{"compound": "diamond cubic Si", "space_group": "Fd-3m", "system": "Au on Si's site next to interstitial F, net spin 1 μB at charge +1 and 2 μB at charge 0", "method": "DD-r²SCAN", "remark": "it has rearranged away from the named sites; the spin is unsure", "configuration-coordinate difference ΔQ between the q = +1 and q = 0 equilibrium geometries [amu^½ Å]": 2.38, "ΔR_max between charge states +1 and 0 [angstrom]": 0.14}
{"compound": "(11-20)-oriented 180° domain wall in AgI with the wurtzite structure", "system": "armchair-type inversion domain boundary, (0001) biaxial strain +3%", "method": "r²SCAN+rVV10", "remark": "not checked against measurements; small changes of the gap are unreliable", "calculated E_g (of a single domain, on the supercell's k-mesh) [eV]": 1.82, "calculated E_g (with the walls, on the supercell's k-mesh) [eV]": 1.79, "VBM shift relative to a single domain [eV]": -0.02, "E_c − E_c(single domain) [eV]": -0.05}
{"compound": "bare RuAl(110)", "system": "surface Ru atom (bonded to 6 Al and 4 Ru, and to Zn of the adsorbate; 0.1 Å above the adsorbate-free surface's top heavy atom; one of 2 alike) beside intact adsorbed ZnMe2, coverage 1.00 per nm²", "method": "r²SCAN on r²SCAN+rVV10 geometries", "remark": "at best metastable, as a reacted form is lower", "initial-state Bader charge of Ru (no core hole) [e]": -1.65, "q_Bader(Ru) with the core hole (hole charge included) [e]": -1.48}
{"compound": "SiO2 on Si0.75Ge0.25(110) biaxially strained to the Si lattice constant", "system": "Si atom (bonded to 4 Si at 2.34 to 2.35 Å; 2.6 Å from the defect's centre; 6.5 Å into the Si0.75Ge0.25 from the interface) at interstitial H (charge -1; 8.5 Å into the Si0.75Ge0.25 from the interface) in a stack", "method": "r²SCAN ΔSCF on HSE06 geometries", "remark": "atoms' shifts narrowly missed their lab check; one small model of the interface; the frozen core made Si's shifts 12% too large in test molecules", "Si 2p core-level shift relative to the mean binding energy inside defect-free Si0.75Ge0.25 [eV]": -0.58}
{"compound": "reaction Ni(tmeda)* → Ni* + tmeda* on Si-terminated NiSi2(111)", "system": "tmeda: tetramethylethylenediamine", "method": "harmonic transition-state theory on rev-vdW-DF2", "remark": "this method missed its lab check on barriers", "log₁₀ of the forward rate constant k_f (s⁻¹) at 200 °C": 7.9, "log₁₀ of the forward rate constant k_f (s⁻¹) at 300 °C": 8.7, "log₁₀ of the forward rate constant k_f (s⁻¹) at 400 °C": 9.4, "log10 of the backward rate constant in site⁻¹ s⁻¹ at 300 °C and unit coverages": 9.9}
{"compound": "Ti(CH2)(CH3) on Si-terminated C54-TiSi2(111)", "method": "rev-vdW-DF2", "shortest Ti–Si bond length between adsorbate and surface [angstrom]": 2.56, "shortest Ti_ads–Ti_surf distance [angstrom]": 2.61, "shortest C–Si bond length between adsorbate and surface [angstrom]": 1.85, "shortest C–Ti bond length between adsorbate and surface [angstrom]": 2.42, "max. Ti-C bond length (adsorbate) [angstrom]": 2.25, "max. C-H bond length (adsorbate) [angstrom]": 1.11}
{"compound": "amorphous In-Ga-Zn oxide (In:Ga:Zn = 3:1:2)", "system": "In atom (bonded to 6 O; 3.06 Å from the defect) at interstitial H (charge +1; as a hydroxyl; nearest metals In at 2.6 Å, In at 2.6 Å, In at 2.7 Å, Ga at 2.8 Å and Ga at 2.9 Å)", "method": "r2SCAN", "remark": "such values missed their lab check, which had only other elements; a learned potential made the glass", "quadrupole coupling constant C_Q of ¹¹⁵In [MHz]": -67, "electric-field-gradient (EFG) asymmetry η": 0.63}
{"compound": "surface reaction cyclo[CH(CH3)CH2CH2CH2CH2](ads) → cyclo[C(CH3)CH2CH2CH2CH2](ads) + H(ads) on Pt(111)", "method": "RPBE//rev-vdW-DF2", "remark": "the reactant is unbound in this method, so this means little", "activation energy (E_a) relative to the adsorbed reactant state [eV]": 1.17}
{"compound": "the gas-phase dissociation Ge(OH)(hfac) → Ge(hfac) + OH", "system": "hfac: hexafluoroacetylacetonato", "method": "r²SCAN-D4//ωB97X-D3(BJ)", "remark": "not checked against measurements", "bond dissociation energy at 0 K [eV]": 3.72}
{"compound": "CH3C(CH3)NH_ads on tungsten (110)", "method": "optB88-vdW//rev-vdW-DF2", "remark": "the same calculation in rev-vdW-DF2 missed its lab check on binding energies", "G_ads (harmonic), 10 Pa, 200 °C [eV]": -0.86, "G_ads (harmonic), 10 Pa, 300 °C [eV]": -0.57, "G_ads (harmonic), 10 Pa, 400 °C [eV]": -0.28}
{"compound": "reaction Ni(CH2CHCH)* → Ni* + CH2CHCH* on Ni-terminated δ-Ni2Si(100) (axes b < a < c)", "method": "harmonic transition-state theory on r²SCAN+rVV10//rev-vdW-DF2", "remark": "the same calculation in rev-vdW-DF2 missed its lab check on barriers; the saddle has no imaginary mode on a rigid slab", "log₁₀ of the forward rate constant k_f (s⁻¹) at 200 °C": 7.2, "log₁₀ of the forward rate constant k_f (s⁻¹) at 300 °C": 8.2, "log₁₀ of the forward rate constant k_f (s⁻¹) at 400 °C": 8.9, "log10 of the backward rate constant in site⁻¹ s⁻¹ at 300 °C and unit coverages": 10.8}
{"compound": "glassy Si4O5N2", "system": "reaction Si-N + NH3 → Si-NH2 + H-N of one molecule with one Si-N bond, mean value for 3 representative bonds", "method": "r²SCAN on r²SCAN+rVV10 geometries", "remark": "barely checked against measurements; a learned potential made the glass; probably about 0.2 eV too low, to judge by coupled cluster on molecules; at some sites the attacked bond doesn't fully break; at some sites a higher saddle may lie on the way; at some sites it includes the molecule's move from another atom, where it may react more easily", "E_TS − E(lowest state of the molecule beside the bond) [eV]": 2.14}
{"compound": "decomposition step of surface-bound cyclic CH(SiI3)CHCHCHCH to cyclic CH(SiI2)CHCHCHCH plus adsorbed I on Co/Si-terminated CoSi(100)", "method": "harmonic transition-state theory on rev-vdW-DF2", "remark": "this method missed its lab check on barriers; the barrier may be too low, as DFT didn't follow the whole path", "log₁₀ of the forward rate constant k_f (s⁻¹) at 200 °C": 10.7, "log₁₀ of the forward rate constant k_f (s⁻¹) at 300 °C": 11.1, "log₁₀ of the forward rate constant k_f (s⁻¹) at 400 °C": 11.3, "log10 of the reactive sticking coefficient at 300 °C": 0.0}
{"compound": "atomic S adsorbed on hydroxylated monoclinic HfO2(-111), with 2.3 terminal OH and 2.3 bridging OH per nm²", "system": "0.76/nm² coverage", "method": "r²SCAN+rVV10", "remark": "a bond of the surface opens", "net Bader charge of the adsorbate [e]": -0.13, "change in vacuum level on adsorption [eV]": 0.22, "modulus of the adsorbate's Hirshfeld-projected spin magnetic moment [μ_B]": 0.00}
{"compound": "amorphous In-Ga-Zn oxide (In:Ga:Zn = 1:3:2)", "system": "Ga atom (bonded to 4 O; 3.20 Å from the defect) at an O vacancy holding one H (charge -1; as H on metal; the missing O was bonded to 1 Ga and 3 Zn; nearest metals Ga at 1.6 Å, Zn at 1.6 Å, Ga at 2.0 Å, Ga at 3.2 Å and Ga at 3.3 Å)", "method": "r2SCAN", "remark": "such values missed their lab check; a learned potential made the glass; it may ionize in a larger cell; metals trap two of the electrons, and in HSE06 such forms are almost never as stable as charge +1", "C_Q(⁷¹Ga) [MHz]": 13.0, "electric-field-gradient (EFG) asymmetry η": 0.30}
{"compound": "water-solvated Si(OH)F2-SiH3", "system": "starting structure, before any attack on the bond at the dash", "method": "B3LYP-D4/C-PCM", "Si–Si distance to the leaving group [angstrom]": 2.332}
{"compound": "surface reaction TiCl2_ads + H_ads → TiCl_ads + HCl_ads on Al-terminated Al3Ti(110)", "method": "harmonic transition-state theory on rev-vdW-DF2", "remark": "this method missed its lab check on barriers", "log10 of the forward rate coefficient in s⁻¹ per surface site at 200 °C, for unit coverages of the reactants": -7.1, "log10 of the forward rate coefficient in s⁻¹ per surface site at 300 °C, for unit coverages of the reactants": -3.3, "log10 of the forward rate coefficient in s⁻¹ per surface site at 400 °C, for unit coverages of the reactants": -0.7, "log10 of the backward rate constant in site⁻¹ s⁻¹ at 300 °C and unit coverages": 12.0}
{"compound": "3C-SiC", "space_group": "F-43m", "system": "vacancy of C next to a vacancy of C, 3C polytype, charge +1, spin 1/2, about Cs symmetry, nucleus: Si with 2 C at 2.02 Å and 3 Si at 2.38 to 2.63 Å, 2.63 Å from the atom with the most spin", "method": "r²SCAN on HSE06 geometries", "remark": "the isotropic part lacks core polarization", "isotropic ²⁹Si hyperfine parameter A_iso [MHz]": 88.2, "anisotropic ²⁹Si hyperfine constant b (A∥ = a + 2b) [MHz]": -9.09}
{"compound": "BaPtCd2", "space_group": "Cmcm", "system": "r2SCAN structure, axes a < c < b", "method": "LAK + Boltzmann transport with a constant relaxation time", "remark": "the same calculation in r2SCAN missed its lab check on Hall coefficients for a constant mean free path; a component's sign depends on the scattering that is assumed; so anisotropic that a polycrystal's value can lie far from the mean", "ordinary R_H (B ∥ a, B → 0, 295 K) [×10⁻¹⁰ m³/C]": 4.01, "ordinary Hall coefficient R_0 at 295 K in a weak field parallel to b (negative for electron-like carriers) [×10⁻¹⁰ m³/C]": 3.11, "normal Hall coefficient at 295 K in a weak magnetic field parallel to c (negative for n-type conduction) [×10⁻¹⁰ m³/C]": -0.312, "direction-averaged initial slope dρ_H/dB of the ordinary Hall resistivity at 295 K (negative if electron-like) [×10⁻¹⁰ m³/C]": 2.27}
{"compound": "two-Si-backed N dangling-bond trap near Si3N4 on polar-face GaN", "system": "1.8 Å into the amorphous Si3N4 from interface 2, the N face, (000-1), of GaN against Si3N4, total charge 0, reaction: among the atoms of N• + H2, a step that breaks N-H and N-H and forms N-H", "method": "HSE06", "remark": "one path at one site in one model; a more direct path may be much lower; an end point may not be fully relaxed; more than one step, with one saddle converged; the products have a lower arrangement; not checked against measurements", "reverse energy barrier [eV]": 0.10}
{"compound": "molecular O2 interstitial defect in amorphous InZnO (In/Zn = 5/1)", "system": "E_F at the CBM, relative to O2 gas", "method": "HSE06", "remark": "a learned potential made the glass; not checked against measurements, and a related check on crystals missed; without dispersion", "s.d. of the q = 0 defect formation energy (DFE) among sites next to voids [eV]": 0.27, "s.d. of the q = -1 defect formation energy (DFE) among sites next to voids [eV]": 0.37, "s.d. of the q = -2 defect formation energy (DFE) among sites next to voids [eV]": 0.39}
{"compound": "HF2⁻-mediated Ge–Si bond scission in the SiGe model cluster GeHF2-SiH3 in water", "system": "1 M etchant, 3 more waters treated explicitly, associative channel", "method": "PBE0-D3(BJ)/SMD//B3LYP-D4", "remark": "this method missed its lab check; no saddle was found, so a constrained structure stands in for it", "Gibbs free energy difference ΔG at 25 °C of transition state 1 (Ge-F formation accompanied by H transfer) with respect to the sum of the isolated reactants [kJ mol⁻¹]": 31.9}
{"compound": "ion-pair production in the gas phase (e + MoCl5 → MoCl4⁺ + Cl⁻ + e)", "method": "r²SCAN-D4//ωB97X-D3(BJ)", "remark": "not checked against measurements", "thermochemical threshold E_th(0 K) [eV]": 7.12}
{"compound": "monoclinic ZrO2", "system": "Ni interstitial (Ni_{i}), most stable configuration on the diffusion path", "method": "PBEsol", "remark": "not checked against measurements", "P_min (q = 0), lowest principal value of the elastic dipole tensor P_ij (P > 0 for expansion) [eV]": 3.8, "intermediate eigenvalue of the elastic dipole tensor in charge state 0 (positive for lattice expansion) [eV]": 5.2, "maximum eigenvalue of the elastic dipole tensor P_ij for q = 0 (positive = expansive) [eV]": 11.5}